DFT results

compound	symmetry	system	method	remark	result
the reaction CH3C(CH3)NH* → CH3C(CH3)N* + H* on Mo(321)	-	-	optB88-vdW//rev-vdW-DF2	the same calculation in rev-vdW-DF2 missed its lab check	forward activation barrier from the adsorbed reactant 0.91 eV; energy of the activated complex relative to the reactant in the gas phase -1.46 eV
bare W(110)	-	surface W atom (bonded to 10 W, and to Si and Cl of the adsorbate; 0.1 Å above the adsorbate-free surface's top heavy atom; one of 2 alike) beside reacted SiHCl3 (split into Cl2HSi (on W) and Cl (on W)), coverage 0.88 per nm²	r²SCAN+rVV10	other products may be lower	length of the shortest tungsten–tungsten bond 2.72 Å; maximum W–W bond length 3.23 Å; surface–adsorbate W–Si bond length 2.49 Å; surface–adsorbate W–Cl bond length 2.59 Å
amorphous InGaZnO4 with a low mass density of 4.75 g cm⁻³	-	Ga atom (bonded to 4 O at 1.82 to 1.88 Å), defect-free quenched configuration #5	r2SCAN	such values missed their lab check; a learned potential made the glass	nuclear quadrupole coupling constant C_Q of ⁷¹Ga 15.0 MHz; η (EFG) 0.87
orthorhombic Sn5Ba3	Cmcm, #63	r2SCAN-relaxed structure, b < a < c	HSE06 + Boltzmann transport with a constant mean free path	the same calculation in r2SCAN missed its lab check	apparent charge-carrier density from the modulus of the mean Hall constant at 295 K 1.74 ×10²² cm⁻³; carrier Hall mobility normalised to a mean free path of 1 nm at 295 K 0.892 cm² V⁻¹ s⁻¹
splitting of the Si–O linkage of Si(NH2)(OH)2-OSiH3 (a molecular model of silicon oxynitride) by the HF2⁻ anion in aqueous media	-	+3 explicit H2O, 1 M etchant, associative route, 2nd alternative to the lowest route found	r²SCAN-D4/SMD//B3LYP-D4	this method missed its lab check	free energy of activation ΔG_act (25 °C, max. rise from reactants or any prior minimum) 73.2 kJ/mol
gas-phase dissociative ionization e⁻ + Zn(CH2Ph)Cl → ZnCl + CH2Ph⁺ + 2 e⁻	-	-	r²SCAN-D4//ωB97X-D3(BJ)	not checked against measurements	thermochemical threshold at 0 K 9.76 eV
gas-phase dissociative ionization e⁻ + Si(OH)2(OMe) → Si(OH)2⁺ + OCH3 + 2 e⁻	-	-	r²SCAN-D4//ωB97X-D3(BJ)	not checked against measurements	thermochemical threshold at 0 K 11.72 eV
gas-phase reaction GaMe2Cl + NH3 → GaMeCl(NH2) + CH4	-	-	r²SCAN-D4//PBE0-D3(BJ)	not checked against measurements	reaction enthalpy at 298 K -54.0 kJ/mol
an antiparallel bilayer of PtS2 on GaS in AbbA BaC stacking	-	sites lettered from the bottom, anions in capitals, strained to a common lattice	rev-vdW-DF2 with spin-orbit coupling	not checked against measurements	E_VBM − E_vac (top-side vacuum, k at 0.27 of Γ→K) -6.204 eV; share of the VBM partial charge density in layer 1 from the bottom 42 %; share of the VBM partial charge density in layer 2 from the bottom 58 %; conduction-band minimum E_CBM at fractional position 0.46 along Γ→M, with the vacuum level above set to zero -4.805 eV; share of the CBM partial charge density in layer 1 from the bottom 3 %; share of the CBM partial charge density in layer 2 from the bottom 97 %
gas-phase reaction GeF4(NHMe2) → GeF4 + HNMe2	-	-	PBE0-D3(BJ)	not checked against measurements	BDE_298 90.0 kJ/mol; ΔrS(298 K, 1 bar) 162 J/(mol K)
gaseous SnCl2(NMe2)⁻	-	singlet, anion of: dichloro(dimethylamido)tin	ωB97X-D3(BJ)	-	zero point energy (ZPE) 2.265 eV
clean Ru(0001)	-	(2,4-dimethylpentadienyl)(ethylcyclopentadienyl)ruthenium adsorbed on a full inhibitor layer of trimethoxy(propyl)silane (bound by Si(nPr)(OMe)3 → SiC6H15O3* + ½ H2; 1.9 per nm²), less one molecule per cell,, cell footprint 1.57 nm²	transition-state theory on rev-vdW-DF2//r²SCAN+rVV10	not checked against measurements; with estimated vibrations	activation energy for molecular desorption from the Arrhenius equation at 250 °C 1.06 eV; log10 of the first-order rate constant for molecular desorption in s⁻¹ at 150 °C 5.3; log10 of the first-order rate constant for molecular desorption in s⁻¹ at 250 °C 7.7; log10 of the first-order rate constant for molecular desorption in s⁻¹ at 350 °C 9.4